Pt2GeNi (Pmn2_1)
functional: WC
density of states within about 0.2 eV of the Fermi level: 0.750 states/eV per atom